Simulation summary

crystal; space group; functional; remark; result
Cu3MgBr5; Cm; r2SCAN+rVV10; -; magnetization M 0.00 μB per atom
Gd2Ir5SnB2; P4/mbm; DFT-r2SCAN; -; bulk elastic modulus 210 GPa
orthorhombic NdThOs3Si3; Pmmn; DFT-r2SCAN; -; "crystallographic density Dx 11.42 g cm⁻³; formation energy ΔEcp relative to the most competing phases 131 meV atom⁻¹; N(EF) 0.50 per eV per atom"
orthorhombic Li2ZrBr6; Fddd; DFT-HSE06; -; calculated band gap Eg 3.90 eV
tetragonal CsPb2Nb3O10; P4/mmm; DFT-PBE; -; volume 15.6 Å^3/atom
Lu2MnS4; Fd-3m; PBEsol+DMFT at 600 K, paramagnetic; -; "max. local √⟨m_z²⟩ (DMFT) 4.80 Bohr magnetons; largest screened local moment along one axis from paramagnetic DMFT 4.8 Bohr magnetons; paramagnetic bandgap Eg calculated with DMFT 2.2 eV"
tetragonal Mn6Ir2N; P4/mmm; DFT-r2SCAN; -; "maximum local moment m_max 3.72 Bohr magnetons; volume magnetization μ0M 0.00 T; magnitude of the spin polarization at the Fermi level 0.0 %; energy change from FM to the most stable non-FM ordering -359 meV per magnetic atom"
trigonal BaPb2Cl6; P-3m1; r2SCAN+rVV10; -; calculated band gap Eg 4.30 eV
orthorhombic KTa2Se6; Immm; r2SCAN+rVV10; -; "crystallographic density Dx 6.98 g cm⁻³; formation energy ΔEcp relative to the most competing phases 145 meV atom⁻¹; cohesive energy of the solid 4.55 eV atom⁻¹; N(EF) 0.29 per eV per atom"
monoclinic Na2ZrSe3; C2/m; DFT-PBE; -; ΔEf -1.31 eV atom⁻¹
rhombohedral SmAg3In2; R3m; DFT-r2SCAN; 4f moments left out; magnetization M 0.00 μB per atom
monoclinic Y2TeI4; C2/m; DFT-r2SCAN; -; "crystallographic density Dx 5.06 g cm⁻³; formation energy ΔEcp relative to the most competing phases 95 meV atom⁻¹; cohesive energy of the solid 3.78 eV atom⁻¹"
Cs2SeBr6; Fm-3m; DFT-HSE06; -; calculated band gap Eg 2.47 eV
tetragonal KNi5AlAs2; P4/mmm; DFT-r2SCAN; -; volume 15.6 Å^3/atom
LiOsAlSi; F-43m; DFT-PBE; -; magnetization M 0.00 μB per atom
monoclinic Na2Ca3V2F12; Cm; r2SCAN+U; -; crystallographic density Dx 3.13 g cm⁻³